Simulation summary

At the r²SCAN level, a defect pair of a Sb dopant on a Sn site and a Sn monovacancy in rutile tin dioxide (in the q = -3 charge state) shows an average Bader charge of 2 Sn atoms 4.5 Å from the defect center of 2.54 e, an average Bader charge of 2 Sn atoms 4.6 Å from the defect center of 2.56 e and a Sn Bader charge (one atom, 4.9 Å from the defect center) of 2.55 e.

According to r²SCAN on r²SCAN+rVV10 geometries, a Sn atom (bonded to Ni of the surface) of intact adsorbed SnCl4 on bare NiAl (110) substrate (surface coverage 1.08 nm⁻²) (remark: partly dissociated, with a bond stretched by over 18%; at best metastable, as a reacted form is lower) has a ground-state partial charge on Sn from Bader analysis of 0.98 e, a q_Bader(Sn) with the core hole (hole charge included) of 0.94 e and an adsorbate Bader electron gain in the core-hole state (overstates charge transfer) of 0.93.

At the r²SCAN (VASP) level, substitutional Sn on the Si site at the (111) extrinsic stacking fault in Si (silicon) [#227] (in the q = 0 charge state) shows a Q_Bader(Sn), site nearest the fault plane of 0.1 e, a minimum Sn–Si separation for the site nearest the fault plane of 2.526 angstrom, an off-site shift Δr(Sn) at the site closest to the fault of 0.00 angstrom, a Bader charge on Sn in the bulk-like region far from the fault of 0.1 e, a d_min(Sn–Si) far from the fault of 2.530 angstrom and a distance of the Sn atom from its ideal site in the bulk-like region far from the fault of 0.00 angstrom.

According to r²SCAN on r²SCAN+rVV10 geometries, a Sn atom (in C6H18N3O3Sn; bonded to 3 N, and to O of the surface) of the adsorbed product of the step O-Sn(NMe2)3* + O3 → O-Sn(NMe2)2(NMeCH2-OOOH)* (earlier: Sn(NMe2)4 binds at O-H and loses NMe2 as HNMe2) on α-cristobalite SiO2(101) surface with 4.9 single silanol groups per nm² (surface coverage 0.61 nm⁻²) (remark: the product may have lower forms) has a ground-state partial charge on Sn from Bader analysis of 2.17 e, a q_Bader(Sn) with the core hole (hole charge included) of 2.39 e and an adsorbate Bader electron gain in the core-hole state (overstates charge transfer) of 0.17.

At the r²SCAN level, Sn on Ga's site at the intrinsic stacking fault on (111) in GaN [F-43m] (charge +1) shows a Q_Bader(Sn), site nearest the fault plane of 2.05 e, a nearest-neighbor distance of Sn on the site nearest the fault plane of 2.045 angstrom, a Bader charge on Sn in the bulk-like region far from the fault of 2.03 e and a nearest-neighbor distance of Sn far from the fault of 2.046 angstrom.

At the r²SCAN (VASP) level, Sn solute atom at an B lattice site, coherent TB on (111), in BAs (boron arsenide) [#216] (twinned by rotation, not reflection, net charge +1) shows a Q_Bader(Sn), site nearest the fault plane of 0.7 e, a minimum Sn–As separation for the site nearest the fault plane of 2.435 angstrom, an off-site shift Δr(Sn) at the site closest to the fault of 0.02 angstrom, a Bader charge on Sn in the bulk-like region far from the fault of 0.7 e, a d_min(Sn–As) far from the fault of 2.432 angstrom and a distance of the Sn atom from its ideal site in the bulk-like region far from the fault of 0.01 angstrom.

According to r²SCAN, a defect pair of a F dopant on an O site and a Sn dopant on a Hf site in monoclinic hafnium oxide (charge +1, on the O site with 3 Hf at 2.04 to 2.14 Å, atom: Sn with 6 O at 2.03 to 2.26 Å and 1 F at 2.35 Å, part of the defect) has a ground-state q_Bader(Sn) of 2.56 e.

At the r²SCAN level, a F dopant on an O site in α-tin monoxide (charge +1, atom: Sn with 3 O at 2.14 to 2.23 Å and 1 F at 2.37 Å, 2.4 Å from the defect) shows a ground-state q_Bader(Sn) of 1.33 e and a Δq_Bader(Sn) relative to the pristine bulk of 0.01 e.

According to r²SCAN, a defect pair of a substitutional Sn atom and a lattice vacancy in germanium-I (at the measured lattice, charge -2, atom: Sn with 6 Ge at 2.84 to 2.85 Å, part of the defect) has a ground-state q_Bader(Sn) of 0.57 e.

According to r²SCAN, an extra Sn atom in fluorosilicate glass (SiOF) with 7% F (charge 0, mean over cells' lowest sites) (remark: the glass is a bond-switching model) has a QTAIM charge of Sn of 1.06 e and a spin moment of the whole cell (N↑ − N↓) of 0 μ_B.

At the r²SCAN level, substitutional Sn on the W site in amorphous WN (site-averaged) (remark: a learned potential made the glass) shows a QTAIM charge of Sn of 1.17 e, a Bader region volume of the Sn atom of 14.9 Å^3, a magnetic moment of the tin atom, m(Sn) of 0.0 μ_B and a minimum interatomic distance to Sn of 2.15 angstrom.

At the r²SCAN level, a Sn dopant on a Ni site in NiSi (nickel monosilicide) [#62] shows a q_Bader(Sn) of 0.36 e, a Sn site moment, m(Sn) of 0.0 μ_B, a relaxation volume ΔV_rel of 17.3 Å^3, a d_min(Sn-Si) of 2.55 angstrom and a d_min(Sn-Ni) of 2.61 angstrom.